First-principles data

- orthorhombic Co₃Pd₃In₂Bi₂ (space group Pmm2): r²SCAN net spin moment 0.31 μB/atom
- rhombohedral AlCu (space group R3̄m), (101̄0) plane strained biaxially by +1.6%: EAM (force field) strain-induced change in total energy 4.164 meV per atom, average in-plane normal stress (+ tensile, − compressive) 3.102 GPa
- rhombohedral MgZnSe₂ (space group R3m), (0001) plane strained biaxially by -0.75%: LDA lattice constant a 4.011 Å, c-axis length 20.06 Å, density 4.415 g/cm³, mean NN distance 2.442 Å, distance from magnesium to the closest atom in its first coordination shell 2.499 Å, longest Mg bond length in the first coordination shell 2.552 Å
- monoclinic Na₃In₂CoO₆ (space group C2/m): LDA (remark: doubtful) harmonic mean of the directional hole effective masses 5.411 mₑ
- Rb3As5O9 (space group P31m): MACE-MPA-0 (machine-learned potential) GH 4.22 GPa, Hill Young's modulus EH 11.50 GPa, elastic tensor component C11 22.85 GPa, elastic tensor component C12 16.45 GPa, elastic tensor component C13 6.31 GPa, elastic tensor component C33 23.33 GPa
- LiInPI (space group R3m), at 1 GPa: GGA-PBEsol electron effective mass m* 0.40 mₑ
- orthorhombic Al₂TeS (space group Fmmm), at a pressure of 2 GPa: r²SCAN atomic volume 24.0 Å³ per atom
- monoclinic TiNbN₂ (space group C2/m): PET-MAD-S 1.6 (machine-learned potential) formation energy from the elements -1.59 eV/atom